amorphous Al2O3 with 7.2 OH per nm², surface Al atom (bonded to 4 O; 3.0 Å below the adsorbate-free surface's top heavy atom) beside reacted ZrCp(NMe2)3 (turned into C11H24N3Zr (with H from the slab, on O)), coverage 0.45 per nm² | PBEsol ΔSCF on r2SCAN+rVV10 geometries (remark: its lab check passed, but had no case like this; one small patch, and a learned potential made the glass; the surface is metastable, as it has a lower form; its calibration, in a metal, may not carry over; other products may be lower) | EB(Al 2p3/2) (adsorbate-free surface E_vac = 0, calibrated to one experimental line) 79.16 eV